1. CsI4Lu in I-4, No. 82: r²SCAN+rVV10 D_calc 4.85 g/cm3, E_hull (compound itself excluded from the hull) 138 meV atom⁻¹, atomisation energy per atom 3.38 eV per atom